[GW (G₀W₀@PBEsol)] AgH (P63mc): computed bandgap energy = 1.4 eV
[DFT-PBEsol] PdPtNiSi3 (Pmm2): ΔE_f = -0.4 eV/atom
[DFT-PBEsol] ordered PbS0.4Se0.2Te0.4 (I4mm), biaxially strained by +3% in the (110) plane: volume = 31 Å³ per atom
[BEEF-vdW] LiScNbCoCu2Al3 (Pm): ΔE_f = -0.2 eV/atom
[HLE17] BaPb2Te3 (P-3m1): computed E_g^dir = 1.744 eV
[DFT-PBEsol] Mo6Co7 μ phase, +2.4% strain applied along the [0001] axis: total magnetic moment per atom = 0.1 μ_B/atom
[DFT-r2SCAN] TlAsP2O6 (P21) (remark: doubtful: it includes the strain energy of another functional's geometry): ΔE_f = -1.6 eV/atom
[DFT-r2SCAN] CrMnPt6 (P4/mmm), biaxially strained by +2% in the (110) plane: volume = 15 Å³ per atom